First-principles data

compound, space group, case, method, remark, substitution energy [eV]
MgZn₂O₃ (magnesium zinc oxide), No. 156, "Sb substituting for Mg (SbMg) (site 2 of 2), 1 in 6", PET-OMat-S (machine-learned potential), -, 5.5
ordered Sn₀.₃₇₅Si₀.₁₂₅Ge₀.₅, No. 215, "Al substituting for Sn (AlSn), 1 in 12", PBE+D3(BJ), doubtful: it includes the strain energy of another functional's geometry, 0.1